DFT results

When InGaAl5Sb7 in R3m is calculated with r2SCAN meta-GGA, the calculated bandgap energy is 0.63 eV.
We ran HSE06 hybrid DFT on InAlB2N4 in I-42m and found that its calculated bandgap energy is 4.21 eV.
When C2H6Hg in P21/c (+1.12% [001]/[010] shear strain) is calculated with DD-r2SCANH, the calculated bandgap energy is 6.79 eV.
When In2Ga2Te3Se3 in Cm is calculated with HSE06+D3(BJ), the calculated bandgap energy is 1.03 eV.
When Pb2Sn3O8 in C2/m (cell parameters taken from Ca2Sn3O8) is calculated with HSE06 hybrid DFT, the calculated bandgap energy is 3.05 eV.
When Sn2ZrS3Te3 in P3m1 is calculated with HSE12, the calculated bandgap energy is 0.00 eV.
When BaYNaSe3 in Cmcm is calculated with GW (G₀W₀@r2SCAN), the calculated bandgap energy is 2.82 eV.
We ran DFT-LDA on Al2BN2As in P3m1 (cell parameters taken from Al2BN2P) and found that its calculated bandgap energy is 0.00 eV.
When Sr2PtCoSi2 in P-4m2 (-1.6% biaxial strain in the (001) plane) is calculated with PBEsol+DMFT, the calculated bandgap energy is 0.00 eV.
We ran DFT (PBEsol) on TaNb6 in I4/mmm and found that its calculated bandgap energy is 0.00 eV.
When Zr2SnSSe5 in P3m1 is calculated with HSE06+D3(BJ), the calculated bandgap energy is 1.01 eV.
When InAl5As3P3 in P3m1 (-0.75% strain applied along the [11-20] axis) is calculated with HSE06 hybrid DFT, the calculated bandgap energy is 1.22 eV.
When NbVRu3Pb2 in R3m is calculated with DFT (PBEsol), the calculated bandgap energy is 0.00 eV.
When Sc2ZnSb4 in P-4m2 (+1.6% biaxial strain parallel to (001)) is calculated with HSE06 hybrid DFT, the calculated bandgap energy is 0.00 eV.
When SbOBr in P4/nmm (+1.5% biaxial strain parallel to (001)) is calculated with r2SCAN+rVV10, the calculated bandgap energy is 1.60 eV.
We ran HSE06 hybrid DFT on Au2InPd7Sn2 in Cm (P = 20 GPa) and found that its calculated bandgap energy is 0.00 eV.